Compound	Symmetry	Case	experiment	Theory	Remark	Result
Ag3Cu3Sn2	Pm, monoclinic	Ni-on-Ag substitution (site 2 of 3), 8.33% Ni-doped	-	optB88-vdW	-	density of electronic states g(E) within roughly 0.4 eV on either side of the Fermi level 0.264 states/eV per atom
InGa3Al2N6	P3m1, trigonal	Hg-on-Al substitution (site 1 of 2), 1/6 substitution	-	MACE-MPA-0 (machine-learned potential)	-	ΔE_sub 5.86 eV
FeNiB2	Pmn21, orthorhombic	(100)-oriented surface, thickness t = 7.7 Å	-	PBE	doubtful	electron work function 5.09 eV
Ge2N2O	Cmc21	(110) surface, 4.9 Å film	-	r2SCAN	-	γ_surf 1.47 J m⁻²
hexagonal Pt2Si	-	-	a = 6.43 Å (hP9), density = 16.271 g/cm³ (β, Fe2P type, X-ray density)	r2SCAN	-	unit-cell edge length a 6.479 Å; lattice constant c 3.614 Å; D_calc 15.86 g/cc; average nearest-neighbor distance ⟨d_NN⟩ 2.412 Å; mean separation ⟨d⟩ between silicon and its 3 closest neighbors 2.401 Å
SiAl2	P-3m1	(10-10) surface, 22.2 Å film	-	PBE+D3	-	calculated energy band gap 0.00 eV
ordered InTe0.5Se0.5	P4/mmm, tetragonal	-	-	SevenNet-0 (machine-learned potential)	-	formation energy per atom -0.35 eV/atom
MnCoSi	Pnma, orthorhombic	(001)-oriented surface, thickness t = 10.2 Å	-	PBEsol	-	average nearest-neighbor distance ⟨d_NN⟩ 2.296 Å; film thickness measured between the outermost atomic centers 8.976 Å; minimum atomic pair distance r_min 2.206 Å
3R-AgInO2	-	(11-20)-oriented surface, thickness t = 6.6 Å	-	HSEsol	-	IP 5.94 eV
ordered Al1.5In0.5CO	P3m1, trigonal	-	-	PBEsol	-	D_calc 4.203 g/cc; average nearest-neighbor distance ⟨d_NN⟩ 1.956 Å; unit-cell edge length a 3.354 Å; lattice constant c 10.21 Å; mean separation ⟨d⟩ between indium and its 4 closest neighbors 2.148 Å; mean separation ⟨d⟩ between aluminum and its 4 closest neighbors 1.974 Å
InN	Cmc21	S substituting for N, under -2.25% of biaxial strain in the (11-20) plane, 1 in 16	-	PBEsol	-	unit-cell edge length a 3.684 Å; cell length b 5.992 Å; lattice constant c 5.588 Å; average distance from the impurity site to the 4 nearest atoms 2.484 Å; change in cell volume per atom 2.302 %
Zn4TeSeO2	P-42m, tetragonal	-	-	MACE-MPA-0 (machine-learned potential)	-	mean atomic volume 18.2 Å³/atom
ordered GeS0.5Te0.5	Cm, monoclinic	(010)-oriented surface, thickness t = 4.0 Å	-	PET-OMat-S (machine-learned potential)	-	γ_surf 0.18 J m⁻²
FePt	-	(110) film, about 11 Å thick ({100} on the underlying cubic axes), with Mn for the outermost Fe	-	PBEsol	-	average nearest-neighbor distance ⟨d_NN⟩ 2.645 Å; thickness t measured between outermost atomic centres 9.670 Å; separation between a replacement atom and the closest atom in the rest of the thin film 2.659 Å
Ge2SbAlSe5	P3m1	sheet, 1 layer	-	HSE06	-	calculated minimum vertical band gap 1.070 eV
NbSiAs	P4/nmm, tetragonal	Al-on-As substitution, 1/8 substitution	-	PET-MAD-S 1.6 (machine-learned potential)	-	ΔE_sub 0.75 eV